Computed values

GGA-PBEsol predicts that GeSiO4 in P21, no. 4 (remark: without LO-TO splitting) has an ω_max(Γ) of 1136 1/cm.

r²SCAN predicts that In4P2AsSb in Pm has an E_f of -0.3 eV/atom.

PW91 predicts that ZrSiSe4 in Cmmm has a mean atomic volume of 24 Å3/atom.

GGA-PBE gives CdIn2SiO6 in P4/mmm, no. 123 (at 16 GPa) a mean atomic volume of 11 Å3/atom.

GGA-PBE gives HfZrSi2S8 in I-4m2, no. 119 a calculated direct gap Eg,dir of 1.619 eV.

GGA-PBE predicts that Hf4AlC3 in P63/mmc, no. 194 has an E_f of -0.9 eV/atom.

TPSS gives iron(III) niobate in I-4m2, no. 119 (remark: not the ground state; doubtful: it includes the strain energy of another functional's geometry) an E_f of -1.9 eV/atom.

MS2 predicts that B2 cobalt aluminide (at 9 GPa) has a DOS near EF (about ±0.2 eV) of 0.293 states/eV per atom and a Fermi velocity averaged over the Fermi surface of 2.865 10⁵ m/s.